Calculations on Pb2H6Zn (space group P21/c) with optB88-vdW yield a bulk modulus of 12 GPa.
With PBEsol, we obtain for Ti2Ir4Ni2B (space group I4/mmm) a bulk modulus of 276 GPa.
With PBEsol, we obtain for Zr2PtNiSi2 (space group R3m) a bulk modulus of 162 GPa.
Calculations on Cd4SSeTe2 (space group P-4m2) with Stillinger-Weber (force field) yield a bulk modulus of 48 GPa.
With PBEsol, we obtain for Co4CuIn (space group F-43m) a bulk modulus of 158 GPa.
With EAM (force field), we obtain for Au7Cu (space group I4/mmm) a bulk modulus of 164 GPa.
With PBEsol, we obtain for Ti2Co3Ga (space group R-3m) a bulk modulus of 204 GPa.
With PBEsol, we obtain for RuInF6 (space group R-3m) (remark: not the ground state) a bulk modulus of 14 GPa.
Calculations on YW4Cu3O12 (space group Im-3) with r2SCAN yield a bulk modulus of 222 GPa.
With EAM (force field), we obtain for Cu2Ag (space group C2/m) a bulk modulus of 129 GPa.
Calculations on Ni4AgGa (space group Cmmm) with PBEsol yield a bulk modulus of 189 GPa.
With PET-MAD-S 1.6 (machine-learned potential), we obtain for FrAg2CuSe2 (space group C2/m) (remark: doubtful: it relaxed to a cell whose proportions differ from the given one's by over 8%) a bulk modulus of 13 GPa.
Calculations on InB2NSb2 (space group P3m1) with PET-MAD-S 1.6 (machine-learned potential) yield a bulk modulus of 94 GPa.
Calculations on MoPb3S6Se2 (space group C2/m) with PET-MAD-S 1.6 (machine-learned potential) yield a bulk modulus of 28 GPa.
With PBEsol, we obtain for Mg2SnTe4 (space group I-42m) a bulk modulus of 20 GPa.
With PET-MAD-S 1.6 (machine-learned potential), we obtain for GaSc3N3As (space group P3m1) a bulk modulus of 109 GPa.
With MACE-MPA-0 (machine-learned potential), we obtain for VFeCoGe (space group P4mm) a bulk modulus of 150 GPa.
Calculations on Ni7Au2 (space group P-31m) with MACE-MPA-0 (machine-learned potential) yield a bulk modulus of 173 GPa.
With PBEsol, we obtain for Fe5Pt4Co (space group P4/mmm) a bulk modulus of 228 GPa.
With MACE-MPA-0 (machine-learned potential), we obtain for Ta5Cr2 (space group C2/m) (keeping the Ta5Mo2 lattice) a bulk modulus of 161 GPa.
Calculations on NaGaS2 (space group I-42d) with PET-OMAD-S (machine-learned potential) yield a bulk modulus of 35 GPa.
With HSE06+D3, we obtain for Al2SeS (space group Cm) a bulk modulus of 19 GPa.
Calculations on Be2Sn2P3Bi (space group C2) with PET-OMAD-S (machine-learned potential) yield a bulk modulus of 66 GPa.
Calculations on Ta3MoC4 (space group I4/mmm) with PET-MAD-S 1.6 (machine-learned potential) yield a bulk modulus of 278 GPa.